Computed values

diamond(100)-(2×1), with one H on each dimer atom, after replacing 7.9 H per nm² by Br (1.01 nm² cell) was studied in HSE06//r2SCAN+rVV10 (remark: r2SCAN+rVV10 missed its lab check on level shifts), where its valence band edge of the top half of the slab, referenced to the vacuum level equals -6.72 eV and its lowest unoccupied eigenvalue of the upper half of the slab, aligned to the vacuum level equals -1.70 eV.

GaN(10-10) with one OH on each top Ga and one H on each top N, after 6.1 OH per nm² are replaced by F (0.99 nm² cell) was studied in HSE06//r2SCAN+rVV10, where its valence band edge of the top half of the slab, referenced to the vacuum level equals -8.66 eV and its lowest unoccupied eigenvalue of the upper half of the slab, aligned to the vacuum level equals -4.83 eV.

Within HSE06//r2SCAN+rVV10, H-terminated 4H-SiC(000-1) (one H per top C atom) after adsorption of 12.2 O per nm² (0.98 nm² cell) (remark: a rebuilt layer, which a real surface needn't reach; on the hexagonally stacked one of this polytype's two terraces; r2SCAN+rVV10 missed its lab check on level shifts) is found to have a valence band edge of the top half of the slab, referenced to the vacuum level of -4.85 eV and a lowest unoccupied eigenvalue of the upper half of the slab, aligned to the vacuum level of -0.57 eV.

Within r2SCAN+rVV10, a restructured, hydroxylated tetragonal-phase SrTiO3(001) slab, SrO-terminated, with OH bridging pairs of Sr and lattice OH, 0.8 OH per square nanometre swapped for Cl (1.21 nm² cell) is found to have a valence band edge of the top half of the slab, referenced to the vacuum level of -5.68 eV and a lowest unoccupied eigenvalue of the upper half of the slab, aligned to the vacuum level of -3.11 eV.

Within r2SCAN+rVV10, α-Al2O3(0001) (initially bare) after replacement of 2.9 O/nm² with 2 Cl per O (1.37 nm² cell) (remark: a rebuilt layer, which a real surface needn't reach) is found to have a valence band edge of the top half of the slab, referenced to the vacuum level of -7.73 eV and a lowest unoccupied eigenvalue of the upper half of the slab, aligned to the vacuum level of -2.78 eV.

a rearranged form of bare monoclinic ZrO2(001), after replacing 2.8 O per nm² by 2 Br each (1.07 nm² cell) was studied in HSE06//r2SCAN+rVV10 (remark: a rebuilt layer, which a real surface needn't reach), where its valence band edge of the top half of the slab, referenced to the vacuum level equals -8.02 eV and its lowest unoccupied eigenvalue of the upper half of the slab, aligned to the vacuum level equals -3.62 eV.

Within HSE06//r2SCAN+rVV10, Ge(110) with a full layer of H, one on each top Ge atom (1.36 nm² cell) is found to have a valence band edge of the top half of the slab, referenced to the vacuum level of -4.59 eV and a lowest unoccupied eigenvalue of the upper half of the slab, aligned to the vacuum level of -3.19 eV.

Within HSE06//r2SCAN+rVV10, a rearranged form of amorphous Si3N4 with NH2 and NH, after adsorbing 3.4 HCl per nm² (1.16 nm² cell) (remark: a rebuilt layer, which a real surface needn't reach; one patch of a glass that a learned potential made; the starting surface has a lower form) is found to have a valence band edge of the top half of the slab, referenced to the vacuum level of -7.08 eV and a lowest unoccupied eigenvalue of the upper half of the slab, aligned to the vacuum level of -1.76 eV.